| formula | space group | case | theory | remark | result |
|---|---|---|---|---|---|
| β-gallium(III) selenide | - | neutral Se vacancy (V(Se)) (site 1 of 3), supercell size: 30 atoms, chemical potential limit: Se-rich | PBEsol | - | energy of formation 2.4 eV |
| 2H-BaCoO3 | P63/mmc | Sr substituting for Ba, 16.7% Sr | optB88-vdW | doubtful: the cells may differ in a second way, such as a distortion that only some of them made, so their differences needn't come from the stated change | average DOS within approximately ±0.4 eV of the Fermi level 0.446 states/eV per atom |
| Pd3Ag(100) | I4/mmm | 3.9 Å thin film | r2SCAN | - | surface energy σ 1.5 J m-2 |
| Ta3ZrNb2N3 | Cm | - | MACE-MPA-0 (machine-learned potential) | - | average volume per atom 14 Å³ per atom |
| rock-salt ScN | Fm-3m | (001) surface, 9.0 Å film | PBE | - | valence band maximum below the vacuum level 3.5 eV |
| Cd2ZnTe3 | I-4m2 | Mn-on-Zn substitution (Mn(Zn)), 1 in every 5 substituted | PBE | - | largest atomic spin magnetic moment 4.733 μ_B |
| B2Te5(100) | I4/m | 7.6 Å thin film | r2SCAN | - | average nearest-neighbour interatomic distance 2.340 angstrom; film thickness t from the outermost nuclear positions 6.418 angstrom; smallest interatomic separation 2.243 angstrom |
| InGaSSe | R3m | neutral S vacancy (V(S)), relative to the pure elements, supercell of 28 atoms | PBE+D3 | doubtful: it includes the strain energy of another functional's geometry | energy of formation 3.3 eV |
| LaYHf2O7 | Imma | neutral Hf-on-La antisite, 44-atom cell | r2SCAN | - | net spin magnetization integrated over the cell 1 μ_B; largest atomic spin magnetic moment 0.210 μ_B |
| TiWN | P3m1 | Ta-on-W substitution (Ta(W)), 1 in every 9 substituted | r2SCAN | - | average DOS within approximately ±0.4 eV of the Fermi level 0.422 states/eV per atom |
| Ti2ZrCN2(11-20) | P3m1 | 7.7 Å thin film | LDA | - | workfunction 3.1 eV |
| MgCdZn6O8 | Cm | P-on-O substitution (P(O)) (site 2 of 6), 1 in every 16 substituted | PBEsol | - | unit-cell edge length a 10.62 angstrom; cell parameter along the b axis 6.548 angstrom; lattice parameter c 7.855 angstrom; mean dopant-site bond length (CN = 4) 2.350 angstrom; atomic volume change ΔΩ/Ω0 3.111 % |
| Sc2TaNbO8 | C2 | - | LDA | doubtful | directional harmonic mean hole mass ⟨1/mh*⟩⁻¹ 2.198 m0 |
| ordered Mg0.8Zn0.2O(010) | Immm | 4.2 Å thin film | LDA | - | calculated smallest direct gap 2.945 eV |
| antifluorite sodium sulfide(110) | Fm-3m | 7.0 Å thin film | MACE-MPA-0+D3(BJ) (machine-learned potential) | - | surface energy σ 0.6 J m-2 |
| ordered Si1.5Ge0.5C(100) | I-4m2 | 9.8 Å thin film | PBEsol | doubtful: the k-mesh, or the interpolation on it, may be too coarse | average nearest-neighbour interatomic distance 1.961 angstrom; film thickness t from the outermost nuclear positions 9.616 angstrom; smallest interatomic separation 1.815 angstrom |
| Al4SiO8 | C2/m | neutral native O interstitial (O(i)), relative to the pure elements, supercell of 26 atoms | PBEsol | doubtful: it includes the strain energy of another functional's geometry | energy of formation 1.9 eV |
| RuNiAl2 | P4/mmm | neutral Ni vacancy (V(Ni)), relative to the pure elements, supercell of 32 atoms | PET-OMat-S (machine-learned potential) | - | energy of formation 1.4 eV |
| HfIn2N3 | Immm | - | PBE | - | average DOS within approximately ±0.4 eV of the Fermi level 0.313 states/eV per atom |
| ordered Sn0.5Ge0.25Si0.25 | Pmm2 | +0.5% (001) epitaxial strain, {001} in tetragonal indexing | LDA | - | average DOS within approximately ±0.4 eV of the Fermi level 0.102 states/eV per atom |
| Sc3TiN4 | Pm-3m | - | PBEsol | - | average DOS within approximately ±0.4 eV of the Fermi level 0.163 states/eV per atom; GH 180.9 GPa; VRH Young's modulus 431.4 GPa; E_mix (ref. TiN and ScN, both Fm-3m) 13.03 meV per atom; Hill-averaged Poisson ratio 0.192; longitudinal acoustic velocity (polycrystalline average) 10.09 km/s |
| GeSb2STe3 | R3m | 2D form, 1L | rev-vdW-DF2 | - | directional harmonic mean hole mass ⟨1/mh*⟩⁻¹ 0.206 m0 |
| Al2In2Sb3As | Cmm2 | - | PBEsol | - | enthalpy of formation -0.1 eV/atom |
| cobalt aluminide(10-10) | R-3m | 5.5 Å thin film | PBE | - | average nearest-neighbour interatomic distance 2.399 angstrom; film thickness t from the outermost nuclear positions 4.697 angstrom; smallest interatomic separation 2.351 angstrom |